| Compound | Symmetry | Functional | Result | measured |
|---|---|---|---|---|
| InGaPSb | Cm | PET-OMAD-S (machine-learned potential) | highest Γ-point phonon frequency of the simulation cell 332.9 cm^-1 | - |
| monoclinic CdCu2S2SnTe2 | C2 | r²SCAN | highest Γ-point phonon frequency of the simulation cell 306.4 cm^-1 | - |
| tetragonal Br4Cl2PtTl2 | I4/mmm | GGA-PBEsol | highest Γ-point phonon frequency of the simulation cell 331.4 cm^-1 | - |
| trigonal AsCl4P3Te4 | P3m1 | HSE06+D3 | highest Γ-point phonon frequency of the simulation cell 350.3 cm^-1 | - |
| hexagonal CaGeRh3Sn | P-6m2 | HSE | highest Γ-point phonon frequency of the simulation cell 308.5 cm^-1 | - |
| orthorhombic SSe2TeZn4 | Pmm2 | r²SCAN | highest Γ-point phonon frequency of the simulation cell 300.1 cm^-1 | - |
| LaYO2F2 | P4mm | r²SCAN | highest Γ-point phonon frequency of the simulation cell 580.5 cm^-1 | - |
| cubic Hg3MgTe4 | P-43m | MACE-MPA-0 (machine-learned potential) | highest Γ-point phonon frequency of the simulation cell 213.7 cm^-1 | - |
| ZnGa2SiAsP3 | Cm | HSE | highest Γ-point phonon frequency of the simulation cell 479.0 cm^-1; mixing energy relative to ZnGa2SiAs4 and ZnGa2SiP4 in the I-42m structure 4.383 meV per atom | - |
| chalcopyrite ZnGeAs2 | I-42d | GGA-PBEsol | highest Γ-point phonon frequency of the simulation cell 268.4 cm^-1 | - |
| tetragonal Ba2CaSb2Sc | P-4m2 | HSE12s | highest Γ-point phonon frequency of the simulation cell 220.6 cm^-1 | - |
| tetragonal FePdPt2 | P4/mmm | SevenNet-l3i5 (machine-learned potential) | highest Γ-point phonon frequency of the simulation cell 240.2 cm^-1; mixing energy relative to FePt3 and FePd3 in the Pm-3m structure -7.871 meV per atom | - |
| HfNBr | Pmmn | PET-MAD-S 1.6+D3(BJ) (machine-learned potential) | highest Γ-point phonon frequency of the simulation cell 749.6 cm^-1 | - |
| Nb3Ir | Pm-3n | GGA-PBEsol | highest Γ-point phonon frequency of the simulation cell 291.7 cm^-1; Poisson's ratio νH in the Hill approximation 0.304; polycrystalline longitudinal sound velocity 5.721 km s⁻¹; shear sound speed (polycrystalline) 3.037 km s⁻¹; Debye temperature (elastic) 395.5 K | Debye temperature 377 K (A15) |
| Ba2CaSrTaNbO9 | P3m1 | GGA-PBEsol | highest Γ-point phonon frequency of the simulation cell 840.7 cm^-1 | - |
| monoclinic BiBrSe | P2_1/m | rVV10 | highest Γ-point phonon frequency of the simulation cell 169.4 cm^-1 | - |